Computed values

SrSn3Ti4O12 (Amm2) by GGA-PBEsol (remark: doubtful) -> electron effective mass 1.13 electron masses